Crystal & Space group & Theory & Remark & Result \\
\hline
lead chlorobromide (PbBrCl) & Pnma & a photodiode's simulation (drift-diffusion, with HSE06's gap and AMSET on r²SCAN's bands) & for evenly absorbed light, since the calculation absorbs none & PD bandwidth 0.14 GHz; saturation photocurrent per unit area 140.1 A/cm² \\
MnHfCl6 & P-31c & Boltzmann equation in r²SCAN+U+rVV10 & - & proportion of κ$_{lat}$ due to intermode phonon tunnelling at 300 K (Boltzmann transport, r²SCAN+U) 10.00 %; mean phonon linewidth normalized by frequency (Γ/ω) at T = 300 K in r2SCAN+U with dispersion corrections 3.6 % \\